Computed values

r2SCAN+rVV10 run on Na4PoS (No. 141) finished: sulfur electric field gradient (V_zz) = 0.59 ×10²¹ V/m², electric field gradient asymmetry η at the sulfur nucleus = 0.00, S quadrupolar coupling constant C_Q (absolute value) = 0.990 MHz, highest NQR transition frequency for S = 0.495 MHz